Computed values

r2SCAN + T-matrix and Boltzmann transport gives a Co substitutional on Si in 3C-carborundum (F-43m) (q = +1, defect density 1×10²⁰ cm⁻³, without phonon-carrier scattering) (remark: this method missed its lab check on dopants that give free carriers; the defect's scattering is probably a little low; may not be converged in the phonon mesh) a κph at T = 200 K of 428 W/(m K), a κph at T = 400 K of 208 W/(m K) and a κph at T = 600 K of 142 W/(m K).